{"compound": "3R-YCuO₂", "system": "Cu_Y defect, at the defect's most favorable μ limit", "method": "r2SCAN with HSE06 band edges", "formation energy with Fermi level at valence band top (charge -1) [eV]": 2.80}
{"compound": "AgCuCdSiTe₄", "space_group": "I4̄", "system": "Mn_Cu defect, at the defect's most favorable μ limit", "method": "r2SCAN+rVV10 with HSE06 band edges", "remark": "further charges may be stable", "formation energy with Fermi level at valence band top (charge +1) [eV]": 0.12}
{"compound": "NaVO₂F₂", "space_group": "P2₁", "system": "Fᵢ defect, at the defect's most favorable μ limit", "method": "r2SCAN with HSE06 band edges", "formation energy with Fermi level at valence band top (charge +3) [eV]": -0.97, "formation energy with Fermi level at valence band top (charge +2) [eV]": -1.59}
{"compound": "antiperovskite Ca₃BiN", "space_group": "Pm3̄m", "system": "C_N defect, at the defect's most favorable μ limit", "method": "r2SCAN with HSE06 band edges", "formation energy with Fermi level at valence band top (charge +1) [eV]": 1.01}
{"compound": "Zr₃N₄ (trizirconium tetranitride)", "space_group": "Pnma", "system": "vanadium-for-Zr substitution, 4c site (0.07, 0.25, 0.12), in equilibrium with the host's decomposition products", "method": "r2SCAN with HSE06 band edges", "formation energy with Fermi level at valence band top (charge +1) [eV]": -0.14}
{"compound": "B3 zinc(II) oxide", "system": "Al_Zn defect, at the defect's most favorable μ limit", "method": "r2SCAN with HSE06 band edges", "remark": "further charges may be stable", "formation energy with Fermi level at valence band top (charge 0) [eV]": 0.20}
{"compound": "Ba₃Te₂O₉", "space_group": "P6₃/mmc", "system": "Tb_Ba defect, Wyckoff 2c, x = 1/3, y = 2/3, z = 0.25, under growth conditions that most favour this defect", "method": "r2SCAN with HSE06 band edges", "formation energy with Fermi level at valence band top (charge +1) [eV]": -0.52}
{"compound": "BaAu₂O₄", "space_group": "I4₁/a", "system": "Baᵢ defect, assuming phase equilibrium with the bulk decomposition products", "method": "r2SCAN with HSE06 band edges", "remark": "further charges may be stable", "formation energy with Fermi level at valence band top (charge +2) [eV]": 2.40, "formation energy with Fermi level at valence band top (charge +1) [eV]": 4.26, "formation energy with Fermi level at valence band top (charge 0) [eV]": 5.50}
{"compound": "Hf₃GeO₈", "space_group": "I4̄2m", "system": "vanadium-for-Hf substitution, Wyckoff position 4d (0, 0.5, 0.25), growth conditions most favorable for the defect", "method": "r2SCAN with HSE06 band edges", "formation energy with Fermi level at valence band top (charge +1) [eV]": -2.19, "formation energy with Fermi level at valence band top (charge 0) [eV]": 0.41, "formation energy with Fermi level at valence band top (charge -1) [eV]": 3.60, "formation energy with Fermi level at valence band top (charge -2) [eV]": 8.63, "formation energy with Fermi level at valence band top (charge -3) [eV]": 14.50}
{"compound": "Ba4Hf3O10", "space_group": "I4/mmm", "system": "interstitial Hf, in the growth that favours it most", "method": "r2SCAN with HSE06 band edges", "formation energy with Fermi level at valence band top (charge +2) [eV]": -0.15}
{"compound": "Mg3Nb2O8", "space_group": "Cmce", "system": "Mg vacancy, site 8e at 0.25 0.13 0.25, in the growth that favours it most", "method": "r2SCAN with HSE06 band edges", "formation energy with Fermi level at valence band top (charge +3) [eV]": 2.04}
{"compound": "ferroelectric barium monoaluminate", "system": "Alᵢ defect, at the defect's most favorable μ limit", "method": "r2SCAN with HSE06 band edges", "remark": "further charges may be stable", "formation energy with Fermi level at valence band top (charge +1) [eV]": -1.00}
{"compound": "Mg₂ZnN₂", "space_group": "I4/mmm", "system": "O_N defect, assuming phase equilibrium with the bulk decomposition products", "method": "r2SCAN with HSE06 band edges", "remark": "further charges may be stable", "formation energy with Fermi level at valence band top (charge +1) [eV]": -0.11}
{"compound": "triclinic tungstic oxide", "system": "Mo_W defect, Wyckoff 2i, x = 0.26, y = 0.03, z = 0.78, growth conditions giving the defect its lowest formation energy", "method": "r2SCAN with HSE06 band edges", "formation energy with Fermi level at valence band top (charge 0) [eV]": 0.06, "formation energy with Fermi level at valence band top (charge -1) [eV]": 3.27}
{"compound": "Hf3SnO8", "space_group": "P2", "system": "Nb on Hf's site, site 1a at 0 0 0, in the growth that favours it most", "method": "r2SCAN with HSE06 band edges", "remark": "further charges may be stable", "formation energy with Fermi level at valence band top (charge +1) [eV]": -3.41, "formation energy with Fermi level at valence band top (charge 0) [eV]": 0.93}
{"compound": "HfV2O7", "space_group": "Pa-3", "system": "Mo on V's site, in the growth that favours it most", "method": "r2SCAN with HSE06 band edges", "remark": "further charges may be stable", "formation energy with Fermi level at valence band top (charge +1) [eV]": -2.80, "formation energy with Fermi level at valence band top (charge 0) [eV]": 0.67}
{"compound": "TeO₃ (tellurium(VI) oxide)", "space_group": "R3̄c", "system": "C_O defect, assuming phase equilibrium with the bulk decomposition products", "method": "r2SCAN with HSE06 band edges", "formation energy with Fermi level at valence band top (charge +2) [eV]": 1.81}
{"compound": "witherite (BaCO3)", "space_group": "Pnma", "system": "Pr on Ba's site, in the growth that favours it most", "method": "r2SCAN with HSE06 band edges", "remark": "further charges may be stable", "formation energy with Fermi level at valence band top (charge +1) [eV]": -2.91}
{"compound": "PbUO₂(SeO₃)₂", "space_group": "Pmc2₁", "system": "vanadium-for-U substitution, at the defect's most favorable μ limit", "method": "r2SCAN with HSE06 band edges", "remark": "further charges may be stable", "formation energy with Fermi level at valence band top (charge 0) [eV]": 1.90, "formation energy with Fermi level at valence band top (charge -1) [eV]": 3.11}
{"compound": "Ba₃HfF₁₀", "space_group": "Cmcm", "system": "Al_Hf defect, at the defect's most favorable μ limit", "method": "r2SCAN with HSE06 band edges", "remark": "further charges may be stable", "formation energy with Fermi level at valence band top (charge 0) [eV]": 0.60, "formation energy with Fermi level at valence band top (charge -1) [eV]": 4.00}
{"compound": "InSiO₃", "space_group": "P3̄1m", "system": "C_O defect, at the defect's most favorable μ limit", "method": "r2SCAN with HSE06 band edges", "formation energy with Fermi level at valence band top (charge +3) [eV]": 0.50}
{"compound": "AgInW₂O₈ (silver indium tungsten oxide)", "space_group": "P2/c", "system": "In_W defect, at the defect's most favorable μ limit", "method": "r2SCAN with HSE06 band edges", "remark": "further charges may be stable", "formation energy with Fermi level at valence band top (charge -1) [eV]": 4.82, "formation energy with Fermi level at valence band top (charge -2) [eV]": 6.14, "formation energy with Fermi level at valence band top (charge -3) [eV]": 8.79}
{"compound": "BiInTe₂", "space_group": "R3m", "system": "Mn_Bi defect, at the defect's most favorable μ limit", "method": "r2SCAN+rVV10 with HSE06 band edges", "remark": "further charges may be stable; The perfect crystal gains by a distortion that a defect or a carrier set off in another calculation, so it is probably unstable at 0 K, and these numbers are for the undistorted form", "formation energy with Fermi level at valence band top (charge -1) [eV]": -0.03}
{"compound": "PdB₂O₄", "space_group": "I4̄2d", "system": "Ge_B defect, defect on 8d at 1.0, 0.25, 0.12, under the growth conditions where it forms most easily", "method": "r2SCAN with HSE06 band edges", "remark": "further charges may be stable", "formation energy with Fermi level at valence band top (charge +1) [eV]": 0.46, "formation energy with Fermi level at valence band top (charge 0) [eV]": 2.41}